[derived from a search for surface states (r²SCAN+rVV10)] MgBeTe2 (space group I-42d, no. 122) (remark: may differ on a face or cut of like energy): semi-local surface gap normalised to the bulk value, Eg,surf/Eg,bulk = 100 %